cubic V3CrRu4 (space group No. 229) was studied in PBEsol (remark: doubtful: the cell and its end members may not have kept one structure), where its mixing enthalpy with respect to Pm-3m VRu and Pm-3m CrRu equals -24.29 meV atom⁻¹.